crystal; space group; functional; remark; relative energy E_rel (reference: I-42d ordering) [meV atom⁻¹]
zinc tin phosphide; Aem2; LDA; -; 26.39
AgGaS2; P-4m2; PET-OMAD-S (machine-learned potential); -; 29.07
CuGaSe2; P-4m2; GGA-PBE; -; 10.76
copper indium diselenide; Amm2; GGA-PBEsol; -; 60.95
In2PAs; Pmm2; GGA-PBEsol; -; 3.166
ZnSiP2; Ama2; r²SCAN; -; 70.58
AgInS2; Aem2; revTPSS; doubtful: it includes the strain energy of another functional's geometry; 38.66
cadmium germanium arsenide; Amm2; revPBE; doubtful: it includes the strain energy of another functional's geometry; 81.25
CdMgSe2; Aem2; GGA-PBEsol; -; 0.060